When GeSb2Se4 (space group R3m) is calculated with r2SCAN (remark: doubtful: it includes the strain energy of another functional's geometry), the E_f is -0.2 eV per atom. We ran PBEsol on substitutional zinc on the cobalt site in ordered Ta₀.₅Nb₀.₅Co₂ (space group F4̄3m) (1 in 16) and found that its lattice parameter along the a axis is 6.661 Å, its average nearest-neighbor distance at the 6-coordinate dopant site is 2.379 Å and its relative change in volume per atom is 1.051 %.